At the DFT-r2SCAN level, an O atom (bonded to 1 In and 2 Ga; 2.98 Å from the defect) at an O vacancy (charge +2; the missing O was bonded to 1 In, 1 Ga and 2 Zn; nearest metals Zn at 2.2 Å, Zn at 2.4 Å, In at 2.4 Å, Ga at 3.0 Å and In at 3.6 Å) in amorphous InGaZnO₄ (remark: such values missed their lab check; a learned potential made the glass; includes a lasting rearrangement of the glass) shows a ¹⁷O quadrupole coupling C_Q (eQV_zz/h) of 4.79 MHz and a quadrupolar asymmetry parameter η_Q of 0.09.